{"formula": "Ba3LaIr2O9", "sg": "No. 15", "xc": "r²SCAN", "main component Vzz of the EFG tensor at La [×10²¹ V/m²]": -4.62, "EFG asymmetry parameter η at the La site": 0.19, "absolute value of eQV_zz/h at the lanthanum nucleus [MHz]": 23.0, "highest nuclear quadrupole resonance frequency of lanthanum [MHz]": 4.91}
{"formula": "PbCd3Cl8", "sg": "No. 166", "xc": "r2SCAN+rVV10", "main component Vzz of the EFG tensor at Pb [×10²¹ V/m²]": 10.4, "EFG asymmetry parameter η at the Pb site": 0.00, "main component Vzz of the EFG tensor at Cd [×10²¹ V/m²]": 3.54, "EFG asymmetry parameter η at the Cd site": 0.59}
{"formula": "NiSc7Cl12", "sg": "No. 148", "xc": "r²SCAN", "main component Vzz of the EFG tensor at Ni [×10²¹ V/m²]": -0.81, "EFG asymmetry parameter η at the Ni site": 0.00, "absolute value of eQV_zz/h at the nickel nucleus [MHz]": 3.19, "highest nuclear quadrupole resonance frequency of nickel [MHz]": 1.59}
{"formula": "HfZrAs", "sg": "No. 62", "xc": "r²SCAN", "main component Vzz of the EFG tensor at Hf [×10²¹ V/m²]": 4.88, "EFG asymmetry parameter η at the Hf site": 0.15, "absolute value of eQV_zz/h at the hafnium nucleus [MHz]": 398, "highest nuclear quadrupole resonance frequency of hafnium [MHz]": 85.0, "main component Vzz of the EFG tensor at Zr [×10²¹ V/m²]": 0.68, "EFG asymmetry parameter η at the Zr site": 0.48}
{"formula": "CaMg2Cu", "sg": "P4/nmm", "xc": "r²SCAN", "main component Vzz of the EFG tensor at Ca [×10²¹ V/m²]": 1.71, "EFG asymmetry parameter η at the Ca site": 0.00, "absolute value of eQV_zz/h at the calcium nucleus [MHz]": 1.69, "highest nuclear quadrupole resonance frequency of calcium [MHz]": 0.361, "main component Vzz of the EFG tensor at Cu [×10²¹ V/m²]": -1.86, "EFG asymmetry parameter η at the Cu site": 0.00}
{"formula": "Sr5IrSnN2", "sg": "No. 123", "xc": "r2SCAN+rVV10", "main component Vzz of the EFG tensor at Sn [×10²¹ V/m²]": 4.23, "EFG asymmetry parameter η at the Sn site": 0.00, "main component Vzz of the EFG tensor at N [×10²¹ V/m²]": -2.75, "EFG asymmetry parameter η at the N site": 0.00, "absolute value of eQV_zz/h at the nitrogen nucleus [MHz]": 1.36, "highest nuclear quadrupole resonance frequency of nitrogen [MHz]": 1.02}
{"formula": "MgSn2Te3", "sg": "No. 70", "xc": "r2SCAN+rVV10", "main component Vzz of the EFG tensor at Mg [×10²¹ V/m²]": 0.164, "EFG asymmetry parameter η at the Mg site": 0.39, "absolute value of eQV_zz/h at the magnesium nucleus [MHz]": 0.790, "highest nuclear quadrupole resonance frequency of magnesium [MHz]": 0.230}
{"formula": "Nb6CoAl", "sg": "No. 200", "xc": "r²SCAN", "main component Vzz of the EFG tensor at Nb [×10²¹ V/m²]": 13.7, "EFG asymmetry parameter η at the Nb site": 0.23, "absolute value of eQV_zz/h at the niobium nucleus [MHz]": 106, "highest nuclear quadrupole resonance frequency of niobium [MHz]": 17.5, "main component Vzz of the EFG tensor at Co [×10²¹ V/m²]": 0.00, "main component Vzz of the EFG tensor at Al [×10²¹ V/m²]": 0.00}
{"formula": "CuSeO4", "sg": "No. 62", "xc": "r²SCAN", "main component Vzz of the EFG tensor at Cu [×10²¹ V/m²]": -18.5, "EFG asymmetry parameter η at the Cu site": 0.36, "absolute value of eQV_zz/h at the copper nucleus [MHz]": 98.2, "highest nuclear quadrupole resonance frequency of copper [MHz]": 50.2, "main component Vzz of the EFG tensor at Se [×10²¹ V/m²]": -5.87, "EFG asymmetry parameter η at the Se site": 0.15}
{"formula": "LaPtGe", "sg": "No. 44", "xc": "r²SCAN", "main component Vzz of the EFG tensor at Ge [×10²¹ V/m²]": 9.54, "EFG asymmetry parameter η at the Ge site": 0.08, "absolute value of eQV_zz/h at the germanium nucleus [MHz]": 45.2, "highest nuclear quadrupole resonance frequency of germanium [MHz]": 7.53}
{"formula": "Ca4PtCu", "sg": "C2/c", "xc": "r²SCAN", "main component Vzz of the EFG tensor at Cu [×10²¹ V/m²]": 1.69, "EFG asymmetry parameter η at the Cu site": 0.04, "absolute value of eQV_zz/h at the copper nucleus [MHz]": 8.98, "highest nuclear quadrupole resonance frequency of copper [MHz]": 4.49}
{"formula": "KNpVCl6", "sg": "P-31c", "xc": "r2SCAN+U", "main component Vzz of the EFG tensor at K [×10²¹ V/m²]": -0.58, "EFG asymmetry parameter η at the K site": 0.00, "absolute value of eQV_zz/h at the potassium nucleus [MHz]": 0.847, "highest nuclear quadrupole resonance frequency of potassium [MHz]": 0.423, "main component Vzz of the EFG tensor at V [×10²¹ V/m²]": -0.39, "EFG asymmetry parameter η at the V site": 0.00}
{"formula": "Bi2AsSe", "sg": "No. 166", "xc": "r2SCAN+rVV10", "main component Vzz of the EFG tensor at Bi [×10²¹ V/m²]": 11.3, "EFG asymmetry parameter η at the Bi site": 0.00, "absolute value of eQV_zz/h at the bismuth nucleus [MHz]": 115, "highest nuclear quadrupole resonance frequency of bismuth [MHz]": 19.2, "main component Vzz of the EFG tensor at As [×10²¹ V/m²]": 4.09, "EFG asymmetry parameter η at the As site": 0.00}
{"formula": "Co28Al", "sg": "No. 217", "xc": "r²SCAN", "main component Vzz of the EFG tensor at Al [×10²¹ V/m²]": 0.00}
{"formula": "RbK2BiBr6", "sg": "No. 146", "xc": "r2SCAN+rVV10", "main component Vzz of the EFG tensor at Rb [×10²¹ V/m²]": 1.65, "EFG asymmetry parameter η at the Rb site": 0.00, "absolute value of eQV_zz/h at the rubidium nucleus [MHz]": 5.34, "highest nuclear quadrupole resonance frequency of rubidium [MHz]": 2.67, "main component Vzz of the EFG tensor at Bi [×10²¹ V/m²]": -0.89, "EFG asymmetry parameter η at the Bi site": 0.00}
{"formula": "HfFe4Cu", "sg": "No. 216", "xc": "r²SCAN", "main component Vzz of the EFG tensor at Hf [×10²¹ V/m²]": 0.00, "main component Vzz of the EFG tensor at Fe [×10²¹ V/m²]": -6.99, "EFG asymmetry parameter η at the Fe site": 0.00, "main component Vzz of the EFG tensor at Cu [×10²¹ V/m²]": 0.00}
{"formula": "Cs2NaCmBr6", "sg": "Fm-3m", "xc": "r2SCAN+rVV10", "main component Vzz of the EFG tensor at Cs [×10²¹ V/m²]": 0.00, "main component Vzz of the EFG tensor at Na [×10²¹ V/m²]": 0.00, "principal component of the electric field gradient tensor at curium [×10²¹ V/m²]": 0.00, "main component Vzz of the EFG tensor at Br [×10²¹ V/m²]": 6.66, "EFG asymmetry parameter η at the Br site": 0.00, "absolute value of eQV_zz/h at the bromine nucleus [MHz]": 49.7}
{"formula": "La3Ir4Zn4", "sg": "No. 71", "xc": "r²SCAN", "main component Vzz of the EFG tensor at Zn [×10²¹ V/m²]": 2.02, "EFG asymmetry parameter η at the Zn site": 0.84, "absolute value of eQV_zz/h at the zinc nucleus [MHz]": 5.96, "highest nuclear quadrupole resonance frequency of zinc [MHz]": 1.62}
{"formula": "CuCoIrS4", "sg": "No. 74", "xc": "r²SCAN", "main component Vzz of the EFG tensor at Cu [×10²¹ V/m²]": 1.81, "EFG asymmetry parameter η at the Cu site": 0.93, "absolute value of eQV_zz/h at the copper nucleus [MHz]": 9.63, "highest nuclear quadrupole resonance frequency of copper [MHz]": 5.47, "main component Vzz of the EFG tensor at Co [×10²¹ V/m²]": -3.43, "EFG asymmetry parameter η at the Co site": 0.31}
{"formula": "Rb2CoPt2S4", "sg": "No. 12", "xc": "r2SCAN+rVV10", "main component Vzz of the EFG tensor at Rb [×10²¹ V/m²]": -3.87, "EFG asymmetry parameter η at the Rb site": 0.76, "absolute value of eQV_zz/h at the rubidium nucleus [MHz]": 12.5, "highest nuclear quadrupole resonance frequency of rubidium [MHz]": 6.82, "main component Vzz of the EFG tensor at Co [×10²¹ V/m²]": 10.9, "EFG asymmetry parameter η at the Co site": 0.47}
{"formula": "CaY2S3", "sg": "Immm", "xc": "r²SCAN", "main component Vzz of the EFG tensor at Ca [×10²¹ V/m²]": -0.41, "EFG asymmetry parameter η at the Ca site": 0.17, "absolute value of eQV_zz/h at the calcium nucleus [MHz]": 0.407, "highest nuclear quadrupole resonance frequency of calcium [MHz]": 0.087, "main component Vzz of the EFG tensor at Y [×10²¹ V/m²]": 0.76, "EFG asymmetry parameter η at the Y site": 0.42}
{"formula": "Rb3TaTe2S2", "sg": "No. 42", "xc": "r2SCAN+rVV10", "main component Vzz of the EFG tensor at S [×10²¹ V/m²]": -1.76, "EFG asymmetry parameter η at the S site": 0.66, "absolute value of eQV_zz/h at the sulfur nucleus [MHz]": 2.95, "highest nuclear quadrupole resonance frequency of sulfur [MHz]": 1.58}
{"formula": "La8Co2N", "sg": "C2/m", "xc": "r²SCAN", "main component Vzz of the EFG tensor at Co [×10²¹ V/m²]": -5.15, "EFG asymmetry parameter η at the Co site": 0.55, "absolute value of eQV_zz/h at the cobalt nucleus [MHz]": 52.3, "highest nuclear quadrupole resonance frequency of cobalt [MHz]": 10.9, "main component Vzz of the EFG tensor at N [×10²¹ V/m²]": 0.75, "EFG asymmetry parameter η at the N site": 0.12}
{"formula": "Ag4SeS", "sg": "P4mm", "xc": "r²SCAN", "main component Vzz of the EFG tensor at Ag [×10²¹ V/m²]": -15.7, "EFG asymmetry parameter η at the Ag site": 0.01, "main component Vzz of the EFG tensor at Se [×10²¹ V/m²]": 2.35, "EFG asymmetry parameter η at the Se site": 0.00, "main component Vzz of the EFG tensor at S [×10²¹ V/m²]": -0.85, "EFG asymmetry parameter η at the S site": 0.00}